Crystal  Space group  System  Theory  Remark  Result  measured
cubic LiCu3ZrTe4  P-43m, No. 215  +2.4% shear strain between [001] and [110]  HSE03  -  calculated smallest direct gap 2.440 eV; median optical transition energy 4.837 eV  -
hexagonal Sc3CuSnSe7  P6_3, No. 173  -  r2SCAN meta-GGA  -  direction-averaged hole mass m_h (harmonic mean) 0.772 mₑ  -
Sc2TiO5  Cmcm  +2.4% biaxial strain in the (001) plane, other dimensions held  r2SCAN meta-GGA  doubtful  electron band mass 4.16 mₑ  -
monoclinic LiIn2Se3I  Cm, No. 8  -  HSE06 hybrid DFT  -  formation enthalpy -0.87 eV atom⁻¹  -
tetragonal ThFe2Si2  I4/mmm, No. 139  -  DFT (PBEsol)  -  bulk modulus B_0 168 GPa  -
WFe2Ni  P4/mmm  -0.8% biaxial strain in the (001) plane  DFT-LDA  doubtful  volume per atom 11.0 Å3/atom  -
Co5Cu  P-6m2  -  DFT (PBEsol)  -  volume per atom 10.5 Å3/atom  -
trigonal Zr2PdAg3Al2  P3m1, No. 156  -  SOGGA  -  formation enthalpy -0.34 eV atom⁻¹  -
trigonal Ti3RuPt2Si3  P3m1, No. 156  -  MACE-MPA-0 (machine-learned potential)  without LO-TO splitting  maximum zone-center phonon frequency (no LO-TO splitting) 285 cm⁻¹  -
orthorhombic Sc8SnGe3N2  Amm2, No. 38  -  r2SCAN meta-GGA  -  calculated E_g 0.00 eV  -
zircon-type LuVO4  I4_1/amd, No. 141  -1% uniaxial strain along [110]  r2SCAN meta-GGA  -  a 7.025 angstrom; c lattice constant 6.235 angstrom; density 6.260 g cm⁻³; mean nearest-neighbor separation 1.800 angstrom; shortest V–X distance (X in the first shell) 1.710 angstrom; maximum first-shell bond length around vanadium 1.710 angstrom  unstrained LuVO4 (zircon type, I41/amd): density 6.23 g/cm³; unstrained LuVO4 (zircon, I41/amd): a = 7.026, c = 6.231 Å
hexagonal Co2Ge  -  -  DFT (PBEsol)  -  formation enthalpy -0.17 eV atom⁻¹  -